| formula | symmetry | case | theory | remark | result |
|---|---|---|---|---|---|
| gaseous SbOF3⁻ | - | doublet, anion of: trifluorooxoantimony | ωB97X-D3(BJ) | - | lowest integrated spin density on a single F atom (Hirshfeld partitioning) 0.02; highest F Hirshfeld spin population 0.13 |
| low-density amorphous InGaZnO4 (5.24 g/cm³) | - | 11 O atoms (those within 4 Å of the defect) at interstitial H (charge -1; as H on metal; nearest metals Ga at 1.6 Å, Ga at 1.8 Å, Ga at 2.6 Å, Zn at 2.7 Å and Zn at 3.4 Å) | r2SCAN meta-GGA | not checked against measurements; a learned potential made the glass; usually not the lowest form at this charge; without the cell's charged background, about 0.2 eV higher per unit of positive charge | average initial-state O 1s core-level binding energy shift relative to the same atoms in the defect-free structure -0.16 eV |
| an SnS-type monolayer of SnS | - | at +2% strain along the zigzag axis with the other axis held, in a form with the cell's two metals shifted opposite ways, on the polar form's lattice | r²SCAN+rVV10 | not checked against measurements | relative energy (polar phase set to zero) 74.46 meV per 4-atom cell |
| solid Ga2(C4H11N2)2(Me)4 (C4H11N2 has SMILES CC(C)(C)N[NH-]) | - | molecular crystal, space group Pca21, 4 formula units per primitive cell, an ordered model of a disordered crystal | rev-vdW-DF2 | - | mean r(Ga–C) 1.979 Å; mean r(Ga–N) 2.046 Å; shortest intermolecular hydrogen–hydrogen contact distance 2.20 Å; minimum intermolecular C–H distance 2.83 Å; shortest intermolecular carbon–carbon contact distance 3.81 Å; minimum intermolecular Ga–C distance 4.05 Å |
| P at the Ru(0001)/TiN(111) coincidence interface with Ti-terminated TiN | - | A = 1.01 nm² per solute, coincidence lattice of 16:13 surface meshes, azimuthal rotation 13.9°, TiN strained by 0.3% and 0.3% | RPBE | not checked against measurements; an idealized interface, with no sites tried inside the TiN | solute segregation energy to the lowest-energy site from a substitutional site in bulk Ru (negative if bound) -1.31 eV |
| Ta(CH3)3Cl2(ad) + Al(CH3CH(CH2)CH3)3(ad) → Ta(CH3)3Cl(ad) + Al(CH3CH(CH2)CH3)3Cl(ad) on Al3Ta(110) (Al-terminated) | - | - | rev-vdW-DF2 | this method puts whole depositions too far uphill; an adsorbed state has a lower form, perhaps behind a barrier | reaction energy for separately adsorbed reactants and products -1.96 eV |
| Ag adatom on Mo(110) | - | - | r²SCAN+rVV10 | this method missed its lab check on metal adatoms | adatom binding energy relative to the free atom (negative = bound) -3.065 eV |
| zinc-blende InP | F-43m | Si on P's site, with the pure elements as reservoirs | HSE06 hybrid DFT | not checked against measurements | formation energy (EF = Eg/2) 1.80 eV; ground-state defect charge for EF − EV = Eg/2 -1 e; energy of formation for net charge 0 with the electron chemical potential at the VBM 2.21 eV; energy of formation for net charge -1 with the electron chemical potential at the VBM 2.51 eV |
| C15 ZrNi2 | - | crystal structure from r2SCAN | r²SCAN + SOC | the lattice has imaginary phonons at 295 K in one or more functionals | Fermi velocity averaged over the Fermi surface 2.64 ×10⁵ m/s |
| a-HfO2 with a surface OH coverage of 6.7 per nm² | - | dichlorobis(cyclopentadienyl)hafnium adsorbed on a full inhibitor layer of aniline (bound by aniline + OH* → C6H6N* + H2O; 4.2 per nm²), A = 1.19 nm² per cell | optB88-vdW//r²SCAN+rVV10 | not checked against measurements; one patch of a glass that a learned potential made | energy of molecular adsorption, with negative values meaning bound -0.90 eV |
| Yb:HfO2 in the antipolar Pbca phase, 12.5 cation% Yb, with compensating V_O on 3.12% of O sites | - | relaxed lattice parameters and positions (zero stress), one Hf28Yb4O62 SQS, no configurational averaging | HSE06 on r²SCAN+rVV10 geometries | not checked against measurements; 4f levels left out | ΔE_HOMO relative to the polar Pca2_1 phase, aligned at the anions -0.09 eV; E_CBM − E_CBM(polar Pca21 phase), aligned at the anions -0.06 eV |
| step CoH* + H* ⟶ H2* + Co* on the Co(0001) slab | - | - | rev-vdW-DF2 | this method missed its lab check; probably too high; only an estimate, as no saddle converged | activation energy Ea (reference: reactants adsorbed separately) 0.89 eV |
| adsorbed cyclo-CCCH2CHCHCCH2CH on the (111) surface of rhodium | - | - | r²SCAN+rVV10//rev-vdW-DF2 | the same calculation in rev-vdW-DF2 missed its lab check; the slab's lower magnetic state isn't used | formation energy with CH4(g) and H2(g) as reference states 8.39 eV |
| formation of Ta(NH)I* and HI* from Ta(NH)I2* and H* on the nitrogen-terminated (10-11) facet of ε-TaN | - | - | RPBE//rev-vdW-DF2 | no saddle, and the path may rise further | Ea along the proposed path (from separately adsorbed reactants) 2.68 eV |
| PO* → O* + P* on Ru/Si-terminated CsCl-type RuSi(110) | - | - | rev-vdW-DF2 | not checked against measurements | reaction energy for separately adsorbed reactants and products -0.06 eV |
| rupture of the Si–N linkage of Si(NH2)3-NH2, a molecular model of silicon nitride, by HF together with acetic acid in aqueous medium | - | explicit solvation by 3 extra waters, 1 molar etchant in preassociated form, associative channel | ωB97M-V/SMD//B3LYP-D4 | this method missed its lab check | relative electronic energy of the pre-reactive complex (separated reactants set to zero) -72.0 kJ/mol; electronic energy of TS1 (Si–F bond formation) relative to the isolated reactants -75.4 kJ/mol; electronic energy ΔE of the first intermediate (an adduct) with the separated reactants as zero -122.4 kJ/mol; Eel(TS2, H transfer) − Eel(separated reactants) -118.7 kJ/mol; electronic energy of the second intermediate (adduct) relative to the isolated reactants -159.4 kJ/mol; ΔE‡_elec (separated reactants → TS3, Si–O bond formation) -116.0 kJ/mol |
| pyridine adsorbed on hydroxylated bixbyite In2O3(111), with 3.4 bridging OH per nm² | - | coverage 0.56 per nm², intact | ωB97M-V//r²SCAN+rVV10 | not checked against measurements | adsorbate binding energy Eb (more negative = stronger binding) -1.19 eV |
| amorphous In-Ga oxide (In:Ga = 3:1) | - | O atom (bonded to 3 In; 2.65 Å from the defect) at interstitial H (charge -1; as a hydroxyl; nearest metals In at 2.6 Å, In at 2.6 Å, In at 3.2 Å, Ga at 3.2 Å and In at 3.3 Å) | r2SCAN meta-GGA | such values missed their lab check; a learned potential made the glass; it may ionize in a larger cell; metals trap two of the electrons, and in HSE06 such forms are almost never as stable as charge +1 | oxygen-17 quadrupolar coupling C_Q 2.92 MHz; η (EFG) 0.32 |
| interstitial H at the Σ5 (210)[001] symmetric tilt grain boundary in CsCl-type RuAl | - | 2.51 solute atoms per nm² | r2SCAN meta-GGA | - | minimum H–Ru separation 1.85 Å; expansion normal to the boundary relative to the clean boundary 0.04 Å |
| F–S pair (neutral atoms, isolated) | - | for the lowest-energy unrestricted determinant found | scalar-relativistic r²SCAN | - | net number of unpaired electrons at 0.8 Å 1; net number of unpaired electrons at 0.9 Å 1; net number of unpaired electrons at 1 Å 1; net number of unpaired electrons at 1.1 Å 1; net number of unpaired electrons at 1.2 Å 1; net number of unpaired electrons at 1.3 Å 1 |
| wurtzite AlN co-doped with Zn (8.33% of cation sites) and Hf (8.33% of cation sites) | - | (0001) epitaxial film, +3% biaxial strain, alloy modeled by one Al40Zn4Hf4N48 SQS | DFT-LDA | not checked against measurements | ε⊥(0) relative to c at fixed strain 9.44; static dielectric constant parallel to c at constant strain, ε∥^S 13.08 |
| cluster of 3 Nb atoms on a WSe2 monolayer | - | lowest-energy structure lying parallel to the surface | r²SCAN+rVV10 | - | r_min(Nb-Nb) within the cluster 2.46 Å; closest contact with a surface Se atom 2.53 Å; net Bader charge of the cluster 1.62 e; sum of the Hirshfeld spin moments of the cluster atoms 0.9 μ_B; cluster–support adhesion energy, E_adh (gas-phase cluster fixed in the adsorbed geometry as reference, positive for binding) 3.37 eV |
| diamond cubic Si | Fd-3m | interstitial Y, charge +2, spin 1/2, about C3v symmetry, nucleus: Si with 4 Si at 2.33 to 2.54 Å and 1 Y at 2.87 Å, 2.87 Å from the atom with the most spin, mean of 3 alike | HSE06 hybrid DFT | - | site spin magnetisation (Voronoi-cell integration) 0.078 electrons; atomic s spin population ρs (PAW sphere) 0.001 electrons; p contribution to the site's PAW-sphere spin magnetisation 0.025 electrons; d contribution to the site's PAW-sphere spin magnetisation 0.001 electrons |
| In0.5Ga0.5P(001) 2×2 surface under H coverage | - | reaction GaCH3(g) + H* → GaH(CH3)* (insertion in a surface bond) at a surface P atom, 1.28 nm² periodic cell with one H atom on every dimer | r²SCAN+rVV10 | one random arrangement of the alloy | ZPE correction to the activation barrier, relative to the adsorbed state -0.08 eV; change in the transition-state energy on including ZPE, versus separated reactants -0.03 eV; ZPE contribution to the adsorption energy of the precursor state before reaction 0.05 eV; zero-point vibrational energy (ZPVE) correction to the reaction energy of the product relative to the separated reactants 0.05 eV |
| amorphous TiO2 with 4.1 OH per nm² | - | reaction O-[C3H9Si]* + HfCl4 → O-HfCl3* + [C3H9Si]Cl at a full inhibitor layer of (dimethylamino)trimethylsilane (bound by SiMe3(NMe2) + H* → SiC3H9* + C2H7N; 3.4 per nm²), 1.46 nm² cell | HSE06-D3(BJ)//r²SCAN+rVV10 | not checked against measurements; one patch of a glass that a learned potential made; the top may be a constrained point on the way into the layer | apparent barrier (transition state vs. separated reactants) -0.21 eV |
| SnO2 (P42/mnm) with Ge on 3.12% of the Sn sites (8.6×10²⁰ cm⁻³) | - | periodic array of neutral dopants, at the undoped r2SCAN lattice, no spin-orbit coupling | TASK on r²SCAN geometries | not checked against measurements | zone-folding-corrected conduction-band group velocity relative to the undoped band's, at the Fermi level that one electron per dopant would give 1; spectral weight retained by the unfolded CB at the energy that one electron per dopant would fill it to 99 %; Ge contribution to the conduction band at the energy reached by filling it with one electron per dopant 2.1 %; percentage contribution of the replaced atom to the undoped conduction band, at the level it would fill to if each dopant gave one electron 1.7 % |
| *Mo(NH2)F + *H → *Mo(NH2) + *HF over Mo/N-terminated β-phase Mo2N(001) | - | - | RPBE//rev-vdW-DF2 | this method puts whole depositions too far uphill | reaction energy for separately adsorbed reactants and products 2.14 eV |
| clean Ge(001)-(2×1) apart from the reaction site | - | reaction Cl* + H* → HCl(g) (recombinative desorption) at the two atoms of one dimer (Ge-Cl and Sn-H), A = 2.56 nm² per surface cell | HSE06-D3(BJ)//r²SCAN+rVV10 | r2SCAN+rVV10 missed its lab check on barriers | E_act 1.53 eV; activation energy of the reverse reaction starting from the adsorbed products 0.32 eV; overall reaction barrier, maximum energy rise from any state to a subsequent state, including product desorption 1.53 eV |
| the reaction CH3NH2* → CH3* + NH2* on Co/Si-terminated CoSi(100) | - | - | harmonic transition-state theory on r²SCAN+rVV10//rev-vdW-DF2 | the same calculation in rev-vdW-DF2 missed its lab check on barriers; only an estimate, as no saddle converged; the slab's lower magnetic state isn't used | log10 of the forward rate constant in s⁻¹ at 200 °C -4.9; log10 of the forward rate constant in s⁻¹ at 300 °C -1.8; log10 of the forward rate constant in s⁻¹ at 400 °C 0.4; log10 of the reactive sticking coefficient at 300 °C -5.3 |
| CH3 adsorbed on bare W(110) | - | coverage 0.88 per nm², intact | rev-vdW-DF2 | the same calculation in r2SCAN+rVV10 missed its lab check | adsorbate binding energy Eb (more negative = stronger binding) -2.71 eV |
| WC | P-6m2 | free-standing 1.09 nm diameter [2-1-10] nanowire, 26 atoms per repeat, as W13C13 | PBEsol on rescaled r²SCAN geometries | not checked against measurements | excess energy with respect to bulk at 0 K 1.027 eV/atom; energy relative to bulk, normalised to the nominal surface area (T = 0 K) 4.33 J m-2 |
| reactant complex of the gas-phase ligand exchange Al(CH3CH(CH3)O)(CH3)2 + AlH3 → AlH(CH3)2 + AlH2(CH3CH(CH3)O) | - | multiplicity: singlet | PW6B95-D3(BJ)//ωB97X-D3(BJ) | not checked against measurements | enthalpy relative to the separated reactants at 298 K -112.5 kJ/mol |